First-principles data

## monoclinic PbCd2Sn2Te5 (Cm, no. 8)
PBEsol results
remark: doubtful: the cell and its end members may not have kept one structure
excess enthalpy over a mechanical mixture of I4/m PbSn4Te5 and I4/m PbCd4Te5: 2.685 meV atom⁻¹

## monoclinic PbCdSn3Te5 (Cm, no. 8)
PBEsol results
remark: doubtful: the cell and its end members may not have kept one structure
excess enthalpy over a mechanical mixture of I4/m PbSn4Te5 and I4/m PbCd4Te5: 4.259 meV atom⁻¹